Formula & Symmetry & Case & Method & Electronic DOS in a window of about ±0.4 eV centered on the Fermi energy [states/eV per atom] \\
\hline
MoNiAu2 & P4mm & neutral Mo vacancy, 32-atom cell & PBEsol & 0.725 \\
monoclinic Y5CS5 & C2/m & - & HSE12 & 0.171 \\
tetragonal Y4SiAs2Se & I-4m2 & Bi_Se, 1 in 8 & r²SCAN & 0.214 \\
orthorhombic TiNiAs & Pnma & - & MS1 & 0.651 \\